Simulation summary

crystal  space group  system  functional  remark  result
Al16P10SiAs5  P1  close pair  DFT (r2SCAN)  -  calculated largest energy gap near the Fermi level 0.991 eV; calculated gap between the highest occupied and lowest unoccupied levels 0.895 eV
ordered Ga0.25Al0.75As0.25Sb0.75 (11-20) surface  P3m1  8.5 Å film  DFT (r2SCAN)  -  electron affinity χ 3.80 eV
Ti2Co2NiSi4 (11-20) surface  P-3m1  3.8 Å film  HISS  -  work function 4.18 eV
ordered In0.5Al1.5NP  P3m1  -  DFT (r2SCAN)  -  bulk modulus B0 111 GPa
A15 Ti3Pd  -  Au-for-Pd substitution (Au_Pd), 1 in 8  DFT (r2SCAN)  -  energy of substitution -0.19 eV
BeV2O6  C2  neutral interstitial vanadium, 36-atom cell  SCAN+rVV10  doubtful  calculated largest energy gap near the Fermi level 1.292 eV
ordered Sn1.25Ge0.25Si1.5C  Fmm2  -  MACE-MPA-0 (machine-learned potential)  doubtful: it relaxed to a cell whose proportions differ from the given one's by over 8%  formation energy 0.45 eV per atom
TaSn3S4Se4  Pm  Cl-for-Se substitution (Cl_Se) (site 1 of 3), 1 in 8  r2SCAN+D3(BJ)  -  unit-cell edge length a 6.060 angstrom; lattice parameter b 7.529 angstrom; c-axis lattice parameter 6.478 angstrom; average nearest-neighbor distance at the 3-coordinate dopant site 2.778 angstrom; atomic volume change ΔΩ/Ω0 0.387 %
LaRu2Sb2  -  film with its surfaces parallel to the (101) planes, about 8 Å thick (on the ordered crystal's own axes), with P for the outermost Sb  MS0  -  electronic density of states near the Fermi level (within about 0.2 eV) 0.884 states/eV per atom
PbSnPo2  R-3m  (11-20) surface, 6.9 Å film  MS0  doubtful: it includes the strain energy of another functional's geometry  surface energy per unit area 0.46 J/m^2
Sc5P4O  I4  Ta-for-Sc substitution (Ta_Sc) (13-fold site), 5% Ta  DFT (LDA)  -  electronic density of states near the Fermi level (within about 0.4 eV) 0.288 states/eV per atom
Al5InP2As3Sb  Pmm2  -  PET-OMAD-S (machine-learned potential)  -  mean atomic volume 23.7 Å^3/atom
W4C3  I4/mmm  neutral missing W atom (V_W) (4-fold site), 35-atom cell  r2SCAN+SOC  -  electronic density of states near the Fermi level (within about 0.4 eV) 0.388 states/eV per atom
ordered Sn0.4Ge0.6S0.4Se0.6 (010) surface  Cm  7.9 Å film  hybrid DFT (HSE06)  doubtful: it includes the strain energy of another functional's geometry  surface energy per unit area 0.04 J/m^2
ZrGa2Al3  C2/c  (001) surface, 3.9 Å film  DFT (LDA)  -  electronic density of states near the Fermi level (within about 0.2 eV) 0.430 states/eV per atom
Hf2CrSi2 (100) surface  P4/mbm  6.4 Å film  DFT (r2SCAN)  -  total magnetic moment per atom 0.64 μ_B/atom
Li2HOCl  P4mm  sheet, 2 layers  r2SCAN+rVV10  doubtful  electron affinity χ 8.21 eV
Na5InO4 (001) surface  Pmmn  10.9 Å film  PBEsol+D3(BJ)  doubtful: it includes the strain energy of another functional's geometry  surface energy per unit area 1.10 J/m^2
Mn3N2  I4/mmm  -  PBEsol+DMFT  -  largest long-lived d-shell local moment in the paramagnetic state 2.839 μB; maximum equal-time d-shell moment 3.214 μB
Pt4Au  C2/m  -  DFT (PBEsol)  -  calculated band gap 0.00 eV
W2Pt3Pd  Pmm2  -  PET-OMAD-S (machine-learned potential)  -  Voigt–Reuss–Hill shear modulus 130.6 GPa; Young's modulus E in the Hill approximation 340.7 GPa; νH 0.304; polycrystalline longitudinal sound velocity 4.849 km s⁻¹; polycrystalline transverse sound velocity 2.573 km s⁻¹; Debye temperature ΘD from the average sound velocity 348.2 K
HfNbSn  I4/mmm  -  SevenNet-0 (machine-learned potential)  -  formation energy -0.31 eV per atom
NiSi2  -  film with its surfaces parallel to the (311) planes, about 15 Å thick  BEEF-vdW  -  work function 5.12 eV
MnFeCo3Pd3  C2/m  -  DFT (r2SCAN)  -  electronic density of states near the Fermi level (within about 0.4 eV) 0.582 states/eV per atom; spin polarization near the Fermi level -55.74 %; max. atomic spin moment ms 3.954 μB